Formula  Symmetry  Case  Method  Result  measured
VW2N3  Amm2  -  PBE  lattice constant a 2.810 Å; lattice constant b 2.847 Å; lattice constant c 14.71 Å; density 13.00 g/cm³; mean distance to the nearest neighbour 2.144 Å; shortest distance between two atoms 2.128 Å  -
ordered Cd<sub>0.5</sub>Zn<sub>0.5</sub>O  No. 156  -  PBEsol  lattice constant a 3.376 Å; lattice constant c 16.87 Å  -
ordered Cd<sub>0.5</sub>Zn<sub>0.5</sub>Te  No. 160  -  r²SCAN  lattice constant a 4.470 Å; lattice constant c 22.08 Å  -
Li2SbNbO6  R-3  -  PBEsol  lattice constant a 5.151 Å; lattice constant c 13.75 Å; density 5.115 g/cm³; mean distance to the nearest neighbour 1.969 Å; shortest distance between two atoms 1.965 Å  -
wurtzite CdO  No. 186  -  PBEsol  lattice constant a 3.638 Å; lattice constant c 5.686 Å; density 6.544 g/cm³; mean distance to the nearest neighbour 2.192 Å; mean distance from Cd to its 4 nearest neighbours 2.198 Å  CdO (rock-salt, Fm-3m): density 8.2 g/cm³
HfSi<sub>5</sub>C<sub>4</sub>Ge<sub>2</sub>  No. 25  carbon-site nitrogen (site 1 of 4), with 25% nitrogen  PBE  lattice constant a 3.385 Å; lattice constant b 3.453 Å; lattice constant c 14.80 Å; mean distance from the doped site to its 4 nearest neighbours 1.950 Å; change in volume per atom -0.223 %  -
Be<sub>3</sub>Cd<sub>2</sub>S<sub>4</sub>Te  No. 8  sulfur-site arsenic (site 1 of 4), 1-in-12 replacement  PBE  lattice constant a 6.507 Å; lattice constant b 3.756 Å; lattice constant c 16.75 Å; mean distance from the doped site to its 4 nearest neighbours 2.244 Å; change in volume per atom 0.099 %  -
FeSi-type CoSi  -  silicon-site indium, 1-in-16 replacement  PBE  lattice constant a 4.474 Å; mean distance from the doped site to its 13 nearest neighbours 2.654 Å; change in volume per atom 3.027 %  -